DFT results

WC run on Fe in No. 225 (remark: doubtful) finished: density of states within about 0.2 eV of the Fermi energy = 1.603 states/eV per atom, average electron speed at the Fermi level = 3.781 10⁵ m/s